The etch step (*O)SiF3 + H(g) → *OH + SiF3(g) (H• breaking the last Si-O back bond, from the O side; once the site has reacted with 2 HF) on α-cristobalite SiO2(101) surface with a coverage of 4.9 F/nm² (1.63 nm² cell) was studied in r2SCAN+rVV10, where its zero-point correction to the activation barrier (from the adsorbed state) equals 0.06 eV, its zero-point correction to the transition-state energy (relative to the separated reactants) equals 0.08 eV, its zero-point correction to the adsorption energy before reaction equals 0.03 eV and its zero-point correction to the reaction energy (from the separated reactants to the separated products) equals 0.22 eV.
Within rev-vdW-DF2//r2SCAN+rVV10, the reaction C6H13S* → C6H13* + S* at a full inhibitor layer of hexanethiol (bound by HexSH → C6H13S* + ½ H2; 5.7 per nm²) on bare Ru(0001) (1.57 nm² cell) (remark: r2SCAN+rVV10 missed its lab check on layers' densities and losses) is found to have an activation barrier of 0.67 eV.